Calculated properties

B3LYP-D4/C-PCM gives the intermediate in the aqueous cleavage of the Si-O bond of Si(CH2CH2CF3)(CH3)2-OSiH3 (a cluster model of a silylated oxide or low-k film) by OH⁻ (3 further explicit waters, etchant at 1 mol/L, associative path; at this point: adduct) an internuclear distance of the scissile Si–O bond to the leaving group of 1.848 Å.
B3LYP-D4/C-PCM predicts that Si(OH)3-OSi(OH)3 + H2O in water, first intermediate of Si-O bond hydrolysis (cluster model of SiO2) (6 further explicit waters, in pure water, associative path; at this point: adduct) has an internuclear distance of the scissile Si–O bond to the leaving group of 1.661 Å.
B3LYP-D4/C-PCM gives the second intermediate in Si–O bond cleavage of Si(OH)2F-OSi(OH)3 (SiO2 cluster model) by HF in water (6 further explicit waters, etchant at 1 mol/L, associative path; at this point: adduct) an internuclear distance of the scissile Si–O bond to the leaving group of 1.968 Å.
B3LYP-D4/C-PCM predicts that the first transition state in the aqueous cleavage of the Si-O bond of Si(CH2CH2CF3)(OH)2-OSiH3 (a cluster model of a low-k film or a silane's monolayer) by water (helped by H3PO4) (3 further explicit waters, etchant at 1 mol/L, associative path; at this point: Si-O forms) has an internuclear distance of the scissile Si–O bond to the leaving group of 1.709 Å, a modulus of the imaginary frequency ωi of 122 1/cm, a Si···O distance for the bond being formed of 2.311 Å and a forming bond–leaving group bond angle of 170 degrees.
ωB97X-D3(BJ) predicts that the SiH(OCH3)3 + SiH4 → SiH2(OCH3)2 + SiH3OCH3 ligand-exchange transition state in the gas phase (along the singlet reaction coordinate) has an incipient Si–O bond distance of 1.86 Å and a MBO of the forming Si–O bond of 0.59.
B3LYP-D4/C-PCM predicts that the third intermediate in the aqueous cleavage of the Si-O bond of Si(OSiH3)(OH)2-OSiH3 (a cluster model of SiO2) by acid hydrolysis with H3O⁺ (4 further explicit waters, etchant at 1 mol/L, associative path; at this point: adduct) has an internuclear distance of the scissile Si–O bond to the leaving group of 1.883 Å.
B3LYP-D4/C-PCM predicts that the fourth transition state in the aqueous cleavage of the Si-O bond of SiF3-OAl(OH)3⁻ (a cluster model of a silicate of Al) by HF (3 further explicit waters, etchant at 1 mol/L, associative path; at this point: H transfer) has an internuclear distance of the scissile Si–O bond to the leaving group of 1.868 Å and a modulus of the imaginary frequency ωi of 467 1/cm.
B3LYP-D4/C-PCM predicts that the first TS on the Si–O cleavage pathway for attack of H3PO4 together with H3O⁺ on the SiO2 model cluster Si(OSiH3)3-OSiH3 in water (3 further explicit waters, etchant at 1 mol/L, its parts already together, associative path; at this point: Si-O forms and 2 H transfers) has an internuclear distance of the scissile Si–O bond to the leaving group of 1.818 Å, a modulus of the imaginary frequency ωi of 461 1/cm, a Si···O distance for the bond being formed of 1.885 Å and a forming bond–leaving group bond angle of 177 degrees.
B3LYP-D4/C-PCM predicts that the first intermediate in the aqueous cleavage of the Si-O bond of Si(OH)2F-OSi(OH)3 (a cluster model of SiO2) by water (2 further explicit waters, in pure water, associative path; at this point: adduct) has an internuclear distance of the scissile Si–O bond to the leaving group of 1.644 Å.
B3LYP-D4/C-PCM predicts that the second transition state in the aqueous cleavage of the Si-O bond of Si(OH)3-OSn(OH)3 (a cluster model of a silicate of Sn) by water (3 further explicit waters, in pure water, associative path; at this point: H transfer) has an internuclear distance of the scissile Si–O bond to the leaving group of 1.722 Å and a modulus of the imaginary frequency ωi of 516 1/cm.
B3LYP-D4/C-PCM gives the first transition state in the aqueous cleavage of the Si-O bond of Si(OSiH3)2(O⁻)-OSiH3 (a cluster model of SiO2 in an alkali) by H3PO4 (3 further explicit waters, etchant at 1 mol/L, associative path; at this point: Si-O forms) an internuclear distance of the scissile Si–O bond to the leaving group of 1.642 Å, a modulus of the imaginary frequency ωi of 103 1/cm, a Si···O distance for the bond being formed of 2.291 Å and a forming bond–leaving group bond angle of 80 degrees.
B3LYP-D4/C-PCM predicts that the second intermediate in the aqueous cleavage of the Si-O bond of Si(NH2)2(OH)-OSiH3 (a cluster model of silicon oxynitride) by HF2⁻ with NH4⁺ (3 further explicit waters, etchant at 1 mol/L, its parts already together, associative path; at this point: adduct) has an internuclear distance of the scissile Si–O bond to the leaving group of 1.633 Å, a length of the new Si-F bond of 1.646 Å and an entering group–reaction centre–leaving group bond angle of 116 degrees.